Computed values

[r²SCAN with half a core hole] amorphous InGaZnO4, O atom (of a hydroxyl; neighbours Ga at 1.98 Å (which has 5 O), In at 2.21 Å (5 O), In at 2.54 Å (6 O); H at 0.975 Å; 0.98 Å from the defect) at interstitial H (charge +1; as a hydroxyl; nearest metals Ga at 2.5 Å, In at 2.7 Å, In at 2.8 Å, Ga at 3.1 Å and In at 3.1 Å), 1 eV broadening, energy scale calibrated to ZnO's measured peak (remark: such values missed their lab check; a learned potential made the glass): onset of the O K-edge absorption (where the cross-section reaches 0.25 Mb) = 534.10 eV, centroid of the O K-edge absorption (over 528 to 548 eV) = 539.66 eV, peak energy of the O K-edge absorption (1st of 2 peaks) = 538.3 eV, peak energy of the O K-edge absorption (2nd of 2 peaks) = 543.3 eV
[r²SCAN with half a core hole] amorphous In-Ga oxide (In:Ga = 1:1), O atom (neighbours In at 2.05 Å (which has 5 O), In at 2.09 Å (6 O), In at 2.09 Å (6 O)), defect-free, quenched sample 2, rearranged to a lower form, 1 eV broadening, energy scale calibrated to ZnO's measured peak (remark: such values missed their lab check; a learned potential made the glass): onset of the O K-edge absorption (where the cross-section reaches 0.25 Mb) = 531.07 eV, centroid of the O K-edge absorption (over 528 to 548 eV) = 538.42 eV, peak energy of the O K-edge absorption (1st of 3 peaks) = 533.4 eV, peak energy of the O K-edge absorption (2nd of 3 peaks) = 537.5 eV, peak energy of the O K-edge absorption (3rd of 3 peaks) = 540.0 eV